Computed values

crystal & system & functional & remark & Fermi level relative to the valence band maximum [eV] & energy upshift ΔE of the fundamental absorption edge [eV] & m*$_{e}$,opt [m_e] & bare free-carrier plasmon energy [eV] \\
\hline
bromine-doped CdTe (F-43m) with a dopant concentration of 2.3×10²⁰ atoms/cm³ (1.56% of the tellurium replaced) & periodic doping, neutral charge state, lattice vectors held at pristine r2SCAN+rVV10 values, SOC off & LAK on r2SCAN geometries & the same calculation in HSE06 missed its lab check & 2.079 & 0.741 & 0.287 & 1.04 \\
tellurium-doped GaSb (F-43m) with a dopant concentration of 5.5×10²⁰ atoms/cm³ (3.12% of the antimony replaced) & periodic doping, neutral charge state, lattice vectors held at pristine r2SCAN+rVV10 values, SOC off & TASK on r2SCAN geometries & the same calculation in HSE06 missed its lab check; the sampled k-points may miss some valleys & 1.423 & 0.592 & 0.181 & 2.05 \\